Calculated properties

GdI3 (space group R-3) by r²SCAN+rVV10 → formation energy -1.59 eV/atom [measured: formation enthalpy -594.1 kJ/mol (298.15 K)]
BRu2 (space group P63/mmc) by DFT (r2SCAN) → formation energy -0.18 eV/atom
Mn5PdSn2 (space group P4/mmm) by DFT (r2SCAN) → formation energy -0.18 eV/atom
Ca2ClF6Fe (space group P4/mmm) by r²SCAN+U → formation energy -3.21 eV/atom
GeTi2VY (space group P4/nmm) by DFT (PBE) → formation energy -0.38 eV/atom
RbMn2AsPo (space group Cmcm) by DFT (r2SCAN) → formation energy -0.66 eV/atom
LaNb4O6 (space group P4/mmm) by DFT (r2SCAN) → formation energy -2.64 eV/atom
As4K3NaNi2 (space group Pmmn) by r²SCAN+rVV10 → formation energy -0.52 eV/atom
HfN2Nb2 (space group R-3m) by DFT (PBE) → formation energy -1.13 eV/atom
ThNBr (space group P4/nmm) by optB86b-vdW → formation energy -2.08 eV/atom
GePtS (space group Pca21) by DFT (r2SCAN) → formation energy -0.68 eV/atom
Sc2Rh (space group I4/mcm) by DFT (r2SCAN) → formation energy -0.71 eV/atom
TlMnO(OH)3 (space group P-1) by r²SCAN+U+rVV10 → formation energy -1.29 eV/atom
I3KRu (space group P63/mmc) by r²SCAN+rVV10 → formation energy -0.60 eV/atom
CaNi3ScSi4 (space group Cmcm) by DFT (r2SCAN) → formation energy -0.71 eV/atom
CeMgCoIn4 (space group P4/mmm) by DFT (r2SCAN) → formation energy -0.28 eV/atom
KTiPSe5 (space group C2/m) by r²SCAN+rVV10 → formation energy -0.89 eV/atom
Ni5Si3Sr (space group Cmcm) by DFT (r2SCAN) → formation energy -0.56 eV/atom
CoPSi (space group Pmn21), no spin by DFT (r2SCAN) → formation energy -0.31 eV/atom
Cs4MnS5 (space group P-1) by DFT (r2SCAN) → formation energy -1.12 eV/atom
Al3B4LaO12 (space group R32) by DFT (r2SCAN) → formation energy -3.07 eV/atom
Cu3MnFeS4 (space group I-42m) by DFT (r2SCAN) → formation energy -0.52 eV/atom
BrH3Si (space group Cmc21) by rev-vdW-DF2 → formation energy -0.20 eV/atom
IrK2O6Sn (space group Fm-3m) by DFT (r2SCAN) → formation energy -1.39 eV/atom
Al2CoZn (space group P42/mnm) by DFT (r2SCAN) → formation energy -0.28 eV/atom
Sc8Ru4Rh3 (space group Pm-3m) by DFT (PBE) → formation energy -0.70 eV/atom
Nb3PS3 (space group P63/m) by DFT (r2SCAN) → formation energy -1.22 eV/atom
Zr2Ir2Sn (space group P4/mbm) by DFT (r2SCAN) → formation energy -0.83 eV/atom
CsCu6NaS4 (space group C2/m) by DFT (r2SCAN) → formation energy -0.53 eV/atom
NNa3O3 (space group Amm2) by DFT (r2SCAN) → formation energy -1.08 eV/atom
MnICl (space group P-3m1) by r²SCAN+U → formation energy -1.21 eV/atom
ScCrIr2B2 (space group Cmmm) by DFT (r2SCAN) → formation energy -0.56 eV/atom